Simulation summary

DFT-PBEsol gives diffusion of the Mo vacancy along the coincidence interface of tetragonal MoSi2(110) with Ti-terminated TiN(111) (matched at 4:9 surface cells, rotated by 0.1°, TiN strained by 0.9% and 0.6%) (remark: the same calculation in r2SCAN missed its lab check; an idealized interface) a segregation energy relative to the same defect in bulk MoSi$_{2}$ (negative = favourable) of -1.78 eV.
DD-PBE0 on HSE06 geometries gives a Ti dopant on a Hf site adjacent to an In dopant on a Hf site in monoclinic hafnia [P2$_{1}$/c, no. 14] (charge 0, spin 1/2, about C1 symmetry, nucleus: Hf with 7 O at 2.03 to 2.24 Å, 3.94 Å from the atom with the most spin) (remark: a lower, rearranged state exists) a spin-up minus spin-down electron count in the atom's Voronoi cell of -0.001 electrons.
harmonic transition-state theory on RPBE//rev-vdW-DF2 predicts that *Co(CO)$_{3}$(NO) decomposition to *Co(CO)$_{2}$(NO) + *CO over the Si-terminated (111) facet of CoSi$_{2}$ already covered by 5.4 I adatoms per nm² (1.12 nm² of surface per periodic cell) (remark: DFT didn't follow the whole path; may be too fast, as any rise to the separated fragments isn't counted) has a log10 of the probability of reaction per impinging gas molecule at 300 °C, provided the layer does not block it of -29.6.
DFT-r2SCAN gives a C dangling bond (backed by three Si, a C adatom over a second-layer C) with added H near the interface of nitrided SiO2 on the polar faces of 4H-SiC (0.4 Å into the amorphous SiO2 from interface 1, the Si face, (0001), of 4H-SiC against nitrided SiO2) (remark: one site in one model; a lower structure may be missing; the same calculation in HSE06 missed its lab check) an energy change on passivation with the atomic chemical potential set by H$_{2}$ molecules and the Fermi level at the center of the 4H-SiC bandgap (negative if energy is released) of -1.47 eV.
transition-state theory on RPBE with PBEsol's prefactor gives an isolated Co adatom on Ta(110) whose top layer contains Ti at a fraction of 1/4 (remark: not checked against measurements; functionals disagree on its spin; the added element's arrangement is assumed) a Γ$_{hop}$ per path in the easiest direction at 25 °C of 1800 s⁻¹, a Γ$_{hop}$ per path in the easiest direction at 100 °C of 120000 s⁻¹, a Γ$_{hop}$ per path in the easiest direction at 250 °C of 1.4e+07 s⁻¹ and a Γ$_{hop}$ per path in the easiest direction at 400 °C of 1.9e+08 s⁻¹.
r²SCAN+rVV10 gives the reaction Si-N + HBr → Si-Br + H-N of one molecule with one Si-N bond in amorphous Si4O5N2 (at one 1.73 Å bond picked as typical, with the attacked Si bonded to 2 O and 2 N, and the leaving N to 3 Si at angles of 123° and 125° to the bond, in the product) (remark: a learned potential made the glass; the attacked bond doesn't fully break) a distance between the attacked Si and the leaving N of 2.08 Å, a distance between the attacked Si and the Br of the molecule of 2.29 Å, an internuclear distance r from the transferred H to the Br of the attacking molecule of 3.80 Å and a leaving N–transferred H separation of 1.03 Å.
ωB97M-V/SMD//B3LYP-D4 gives the aqueous cleavage of the Si-O bond of SiF3-OAl(OH)3⁻ (a cluster model of a silicate of Al) by HF with H3O⁺ (associative mechanism, 3 additional explicit waters, preformed etchant complex at 1 mol/L) (remark: this method missed its lab check; the change with temperature is unreliable; the metal has fewer neighbors than in many solids, so may react far more easily than its film; the metal may hold too few waters; forms with a further bridge, which can be much lower, were left out) an overall free-energy barrier ΔG‡ (80 °C, largest climb from the reactants or any earlier minimum) of 41.4 kJ/mol and a log₁₀(k$_{TST}$/s⁻¹) per bond (80 °C, [preassociated etchant] = 1 M) of 6.8.
r²SCAN on HSE06 geometries gives an O-site vacancy adjacent to an Al dopant on a Zr site in monoclinic zirconium dioxide [P2$_{1}$/c, no. 14] (charge 0, spin 1/2, on the O site with 3 Zr at a mean 2.09 Å, about C1 symmetry, nucleus: Zr with 6 O at 2.04 to 2.26 Å, with the most spin) (remark: not checked against measurements) a quadrupole interaction constant eQV_zz/h for zirconium-91 of -51.3 MHz.
HSE06-D3//r²SCAN+rVV10 predicts that MeOH adsorbed on fluorinated α-Al2O3(1-102), with 8.2 terminal F and 8.2 bridging F per nm² (intact molecule, surface coverage 0.82 nm^-2) (remark: not checked against measurements; the surface is metastable, as it has a lower form; a bond of the surface opens) has an adsorption energy E$_{ads}$ (negative = exothermic) of -2.07 eV.
DFT-r2SCAN predicts that Pt2Si [I4/mmm] (in tension along [001], other stresses relaxed) (remark: past the first instability in r2SCAN) has a true tensile stress at 47.5% strain of 34.3 GPa.
RPBE//r²SCAN+rVV10 gives the reaction O-ZrCl(OH)2* + H2O → O-Zr(OH)3* + HCl (co-reactant's ligand exchange; following O-H* + ZrCl4 → O-ZrCl3* + HCl and then O-ZrCl3* + H2O → O-ZrCl2(OH)* + HCl and then O-ZrCl2(OH)* + H2O → O-ZrCl(OH)2* + HCl; the grafted Zr is bonded to one O and one OH of the surface) on α-cristobalite SiO$_{2}$(101) slab with 4.9 single Si–OH groups per square nanometer of surface (calculated in a cell of 1.63 square nanometers) (remark: r2SCAN+rVV10 missed its lab check on barriers; the saddle may be that of another motion) a reaction barrier with respect to the adsorbed initial state of 0.58 eV, an E$_{TS}$ relative to the separated reactants of 0.26 eV, an E$_{a}$,rev (from adsorbed products) of 0.07 eV and an overall activation energy (maximum energy increase from any state to any later state, including desorption) of 0.69 eV.
r²SCAN+rVV10 predicts that single Ca atom on free-standing ML 1H-WS$_{2}$ with an in-plane S divacancy, both vacancies in the top face at adjacent sites (remark: this method missed its lab check) has an E$_{TS}$ − E$_{free}$ atom for penetration through the sheet of 3.39 eV, an energy at the through-sheet saddle point with respect to bulk calcium of 5.62 eV and a saddle-point energy for permeation through the sheet, relative to an adatom on the pristine sheet of 4.60 eV.
HSE06 ΔSCF on r²SCAN+rVV10 geometries predicts that an N atom (in a molecule with no bond to the surface; bonded to C and N; accepting an H bond from O) of intact adsorbed 1,2,4-triazole on Si(100)-(2×1), with one OH and one H on each dimer, and every OH on the same side of the row (coverage 0.85 per nm²) (remark: the surface is metastable, as it has a lower form) has an E$_{B}$(N 1s) (adsorbate-free surface E$_{vac}$ = 0, calibrated to one experimental line) of 404.70 eV.
DFT-r2SCAN gives an N dangling bond (backed by two Si) with added H near the interface of Si3N4 on the polar faces of GaN (2.5 Å into the amorphous Si3N4 from interface 2, the N face, (000-1), of GaN against Si3N4) (remark: one site in one model; a lower structure may be missing; a form with H as a separate proton is probably lower; not checked against measurements) a H passivation (binding) energy vs. interstitial H at 1.8 Å depth in amorphous Si$_{3}$N$_{4}$, E$_{F}$ − E$_{V}$ = 0 in GaN, positive if bound of -2.25 eV.
HISS predicts that interstitial O near the interface of amorphous HfO2 on amorphous In2O3 (2.9 Å into the amorphous In2O3 from interface 2, bonded to 1 Hf + 2 In at charge +1, bonded to 4 In at charge -2) (remark: one site in one model; the glass itself may hold the carrier; the defect moves or rebonds away from this site; not converged with the cell's size; the same calculation in HSE06 missed its lab check) has a trap energy E$_{T}$ − E$_{V}$ for the 0/-2 transition, with respect to the a-In$_{2}$O$_{3}$ valence band of 2.54 eV.
LAK on r²SCAN geometries predicts that an O atom (bonded to 3 In and 1 Zn; 3.96 Å from the defect) at an O vacancy holding one H (charge -1; as H on metal; the missing O was bonded to 4 Zn; nearest metals Zn at 1.8 Å, Zn at 1.8 Å, Zn at 2.0 Å, Zn at 2.1 Å and Zn at 2.9 Å) in a-InZnO (In:Zn = 1:2) (remark: such values missed their lab check; a learned potential made the glass; it may ionize in a larger cell; metals trap two of the electrons, and in HSE06 such forms are almost never as stable as charge +1) has a ¹⁷O quadrupole coupling constant (C_Q) of -1.92 MHz.